HSE06 hybrid DFT predicts that AgInSn2 in P4/mmm, #123 has a Debye characteristic temperature from elastic data of 138.2 K.

r2SCAN+D3(BJ)-ATM gives CsSrCO3F in P-6m2, #187 ((11-20) in-plane biaxial strain of +1.5%) (remark: without LO-TO splitting) a top zone-centre optical mode of 1451 cm^-1.

GGA-PBEsol predicts that Cs2GeCl5Br in I4mm has a bulk modulus B of 11 GPa.

r2SCAN+rVV10 gives La4Ti2MgZnN2 in I4/mmm, #139 a mean atomic volume of 23 Å^3/atom.